Calculated properties

According to HISS, orthorhombic Al6ZnMgEu2 in C222 (+1.5% equibiaxial strain in (100)) has a spin polarization ratio near the Fermi energy of -2.67 %, a maximum spin magnetic moment on a single atom of 7.001 Bohr magnetons, an elastic strain energy of 4.198 meV per atom and an avg. in-plane stress (+ = tension) of 1.989 GPa.

At the DFT (LDA) level, cubic PtGaV6 in Pm-3 shows a mean density of states in a window of roughly ±0.2 eV centred on E_F of 1.509 states/eV per atom.

At the r²SCAN+D4 level, trigonal Cd6Cs3Rb3AsP5 in P31m shows a calculated min. direct gap of 0.526 eV.

According to PET-OMAD-S (machine-learned potential), trigonal Sn2Pb4S3Te3 in P3m1 has a formation energy per atom of -0.42 eV/atom.

At the DFT (r2SCAN) level, tetragonal SnNiIr2 in P4/mmm shows a volume of 14.6 Å³/atom.

At the DFT-PBEsol level, MoOs3 in Pmmn shows a volume of 14.2 Å³/atom.

At the DFT (LDA) level, CaBi2SnO6 in R3 shows a formation energy per atom of -2.02 eV/atom.

According to DFT (r2SCAN), orthorhombic AuK3Ge4 in Pmmn has a calculated band gap E_g of 0.97 eV.

At the DFT (r2SCAN) level, monoclinic Cu5NiRu2 in C2/m (at 5 GPa) shows a calculated band gap E_g of 0.00 eV.

According to DFT (r2SCAN), orthorhombic IrCuMo4WTa in Pmm2 (+1% equibiaxial strain in (010)) (remark: doubtful: the average over energy may be far from the value at the Fermi level itself, and can even change the other way) has a mean density of states in a window of roughly ±0.2 eV centred on E_F of 1.091 states/eV per atom.

At the DFT-PBEsol level, cubic TlCu7 in Fm-3m shows a formation energy per atom of 0.16 eV/atom.

According to DFT (r2SCAN), Ni has a mean density of states in a window of roughly ±0.2 eV centred on E_F of 1.299 states/eV per atom, a ⟨v_F⟩ of 3.387 10⁵ m/s, a spin polarization ratio near the Fermi energy of -78.09 %, a G_H of 105.5 GPa, an E_Hill of 271.8 GPa and a second-order elastic constant C11 of 302.1 GPa. Experimentally, it has a shear modulus of 80 GPa, a Young's modulus of 207 GPa and a C11 of 246.5 GPa (single crystal, 293 K, adiabatic).

According to WC, tetragonal PdMnN2 in I-42d (-1.2% uniaxial strain parallel to [100]) has a mean density of states in a window of roughly ±0.2 eV centred on E_F of 0.762 states/eV per atom.

According to DFT (r2SCAN), cubic NiSr3O4 in Pm-3m (in the Sr3PbO4 lattice) has a magnetic moment per atom of 0.25 Bohr magnetons per atom.

According to LAK, trigonal AlInScN3 in P3m1 (uniaxial strain ∥ [0001]: +2.4%, transverse dimensions constant) has a harmonic mean of the directional hole effective masses of 0.606 m0.

According to DFT-PBEsol, orthorhombic ordered Hg0.75Zn0.25Se in Amm2 (+1% equibiaxial strain in (100)) has a volume of 27.4 Å³/atom.